DFT results

hexagonal NaFeH3 (P63/mmc, hexagonal) (udud magnetic order) was studied in DFT (LDA) (remark: doubtful), where its energy relative to the FM-initialized state equals 5.944 meV per Fe atom.